## BaMgAg2Au in Imm2
r2SCAN results
reflectance at 450 nm: 58 %
reflectance at 550 nm: 67 %
reflectance at 633 nm: 68 %
reflectance at 650 nm: 69 %

## tetragonal MgPt₉In₂ in P4/mmm, no. 123
r2SCAN results
reflectance at 450 nm: 60 %
reflectance at 550 nm: 69 %
reflectance at 633 nm: 63 %
reflectance at 650 nm: 61 %

## tetragonal NbRh₂Pt in P4/mmm, no. 123
r2SCAN results
reflectance at 450 nm: 66 %
reflectance at 550 nm: 63 %
reflectance at 633 nm: 64 %
reflectance at 650 nm: 65 %

## monoclinic NiIrCu₂ in C2/m, no. 12
r2SCAN results
reflectance at 450 nm: 61 %
reflectance at 550 nm: 65 %
reflectance at 633 nm: 66 %
reflectance at 650 nm: 67 %